The (100) surface plane of tetragonal Ag2 As1 Na1 O4 (I$\bar{4}$2m) (12.3 Å film) was studied in PBEsol, where its electron affinity equals 5.3 eV. Within PBEsol, the (010) surface plane of orthorhombic Ag1 Au1 K2 O4 (Amm2) (6.4 Å film) is found to have an electron affinity of 4.0 eV. Within HISS, the (110) surface plane of monoclinic Bi2 Mg2 Sr1 (C2/m) (9.0 Å film) is found to have an electron affinity of 3.4 eV. The (11-20) surface of InAl2PSb2 (P3m1) (10.7 Å film) was studied in HISS (remark: doubtful: this k-mesh is coarse for a metal), where its electron affinity equals 4.1 eV.